Computed values

According to revPBE, CdMg2O4Zn (P3m1) (P3m1 order with 20% unlike pairs) (remark: doubtful: it includes the strain energy of another functional's geometry) has an energy relative to the P3m1 order with 40% unlike pairs of 7.480 meV/atom.

According to rev-vdW-DF2, 1T-SSeSn (P3m1 order with 50% unlike pairs) has an energy relative to the P3m1 order with 40% unlike pairs of 0.822 meV/atom.

According to PET-OMAD-S (machine-learned potential), TaNb2WC2 (P3m1) (P3m1 order with 10% unlike pairs) has an energy relative to the P3m1 order with 40% unlike pairs of 14.68 meV/atom.